DFT results

Q: What does r2SCAN+rVV10 give for the reaction O(surface) + 2 HBr(g) → 2 Br(surface) + H2O(g) on initially bare amorphous HfO₂ surface after substitution of 2 Br for each of 0.8 O atoms per nm² (lateral cell area of 1.20 nm²) (remark: not checked against measurements; one patch of a glass that a learned potential made)?
A: The coverage-averaged reaction energy, 0 → this coverage is -2.91 eV.

Task: estimate the rev-vdW-DF2//r2SCAN+rVV10 result for the reaction 1/2 Br2(g) → Br(surface) on Br-adsorbed Al(110) (θ = 1.1 Br/nm², initially adsorbate-free surface) (lateral cell area of 0.90 nm²) (remark: r2SCAN+rVV10 missed its lab check).
Answer: coverage-averaged reaction energy, 0 → this coverage -2.03 eV

Q: What does rev-vdW-DF2//r2SCAN+rVV10 give for the reaction H(surface) + 1/2 F2(g) → F(surface) + 1/2 H2(g) on H-terminated Si(110) (one H per top Si atom) with 4.8 H per nm² replaced by F (lateral cell area of 1.25 nm²) (remark: r2SCAN+rVV10 missed its lab check on metals)?
A: The coverage-averaged reaction energy, 0 → this coverage is -3.68 eV.